DFT results

Formula	Case	Theory	Remark	Result
gas-phase ligand exchange between InF3 and AlH3 to form InHF2 and AlH2F	-	ωB97M-V//ωB97X-D3(BJ)	not checked against measurements	molar reaction enthalpy ΔrH at T = 298 K -174.1 kJ mol⁻¹; ΔG_rxn (100 °C, 1 bar) -180.5 kJ mol⁻¹; ΔG_rxn (200 °C, 1 bar) -182.4 kJ mol⁻¹; ΔG_rxn (300 °C, 1 bar) -184.4 kJ mol⁻¹; ΔG_rxn (400 °C, 1 bar) -186.4 kJ mol⁻¹
otherwise H-covered 4H-SiC(000-1)	reaction C2H4(g) → C2H4* (addition to dangling bonds; one C atom bonds to the bare site) at a bare C atom, H adsorbed on a neighbouring C atom, 0.98 nm² slab cell	transition-state theory on RPBE//r²SCAN+rVV10	r2SCAN+rVV10 missed its lab check on barriers	log₁₀ of the rate of crossing the barrier from the gas, per free site, in s⁻¹, at p = 1 Torr and T = 1100 °C 0.8; log₁₀ of the rate of crossing the barrier from the gas, per free site, in s⁻¹, at p = 1 Torr and T = 1350 °C 1.2; log₁₀ of the rate of crossing the barrier from the gas, per free site, in s⁻¹, at p = 1 Torr and T = 1600 °C 1.5
bare Ru(0001)	surface Ru atom (bonded to 9 Ru, and to O of the adsorbate; level with the adsorbate-free surface's top heavy atom) beside intact adsorbed MeOH, coverage 0.99 per nm²	r²SCAN+rVV10	-	smallest bond length d(Ru–Ru) 2.60 Å; longest Ru-Ru bond distance 2.73 Å; bond length between surface Ru and adsorbate O 2.24 Å
NH2* + O* → NH* + OH* on γ-TiAl(110) (Al termination)	-	rev-vdW-DF2	not checked against measurements	energy of reaction with all species adsorbed separately 0.72 eV
cubic gallium arsenide	Ni_{i}, neutral charge state	PBEsol (partly with r²SCAN force constants) + T-matrix and Boltzmann transport	the same calculation in r2SCAN missed its lab check; rough, as an atom is too loosely held to be harmonic	defect concentration for a 10% reduction in lattice thermal conductivity at 300 K 1e+19 per cm³; defect concentration for a 50% reduction in lattice thermal conductivity at 300 K 2.2e+20 per cm³
zincblende indium arsenide	Si_{In}, net charge +1 e	r2SCAN meta-GGA	-	d_Si–As (4 nearest As) 2.42 Å
gas-phase ion-pair formation e⁻ + ScMe2(OH) → ScMe(OH)⁺ + CH3⁻ + e⁻	-	CCSD(T)//ωB97X-D3(BJ)	not checked against measurements	thermodynamic energy threshold E_thr at 0 K 9.05 eV
AlN (wurtzite), B content 6.25% of cation sites	zero stress, one Al45B3N48 special quasirandom structure (SQS)	HSE06 hybrid DFT	-	vL along c at constant D 11.27 km/s
hydroxylated (-111) face of monoclinic-phase ZrO2 bearing 4.5 bridging OH groups per square nanometer	surface O atom (bonded to Zr, and to Hf of the adsorbate; accepting an H bond from O; 0.4 Å above the adsorbate-free surface's top heavy atom) beside the adsorbed product of the step O-H* + Hf(NEtMe)4 → O-Hf(NEtMe)3* + HNEtMe, surface coverage 0.75 nm⁻²	r²SCAN ΔSCF on r²SCAN+rVV10 geometries	its lab check passed, but had no case like this; the product may have lower forms	O 1s core-electron binding energy (CEBE) from the adsorbate-free substrate's vacuum level on a scale anchored to one measured line 534.41 eV; O 1s relative binding energy (substrate line set to zero) -0.25 eV; initial-state term of ΔEB(O 1s) relative to the substrate line -0.28 eV; final-state contribution to the O 1s core-level shift relative to the substrate peak 0.03 eV
InGaZnO4 in a low-density amorphous state at 4.75 g/cm³	H that isn't a hydroxyl's at an O vacancy holding one H (charge 0; with one electron trapped on metals)	LAK on r²SCAN geometries	not checked against measurements; a learned potential made the glass; such forms are almost never the stable ones; some sites may ionize in a larger cell	mean ¹H A_iso over 12 sites 28 MHz; ¹H hyperfine Fermi contact term (minimum over 12 sites) 2 MHz; maximum ¹H Fermi contact term among 12 sites 99 MHz; standard deviation (1σ) of the ¹H isotropic hyperfine coupling constant over 12 sites 35 MHz; isotropic ¹H hyperfine coupling (mean over the 4 sites where it's bonded to 1 Ga and 1 Zn) 11 MHz; isotropic ¹H hyperfine coupling (mean over the 4 sites where it's bonded to 1 In and 1 Ga) 30 MHz
bare C54-TiSi2(001)	C atom (bonded to 3 H and Si; one of 3 alike) of intact adsorbed SiMe3(NMe2), coverage 0.64 per nm²	r²SCAN on r²SCAN+rVV10 geometries	the thin slab distorts; the surface is metastable, as it has a lower form; a bond of the surface opens	Bader effective charge of carbon in the ground state -0.76 e; spread of initial-state C 1s binding-energy shifts over like sites (maximum minus minimum) 0.24 eV
Ta(CH3O)5 on Al-terminated Al3Ta(110)	-	rev-vdW-DF2	this method missed its lab check on binding energies; some starts fell apart, so it may be short-lived	Gibbs adsorption energy within the harmonic approximation at 200 °C and 10 Pa -1.73 eV; Gibbs adsorption energy within the harmonic approximation at 300 °C and 10 Pa -1.40 eV; Gibbs adsorption energy within the harmonic approximation at 400 °C and 10 Pa -1.07 eV